DFT results

Crystal, Case, Method, Remark, "Energy of adsorption, negative when adsorption is favorable [eV]"
SiCl4 on the fully Ge–H terminated Ge(110) surface, associative (non-dissociative) adsorption at 0.74 nm⁻², HSE06-D3//r2SCAN+rVV10, not checked against measurements, -0.43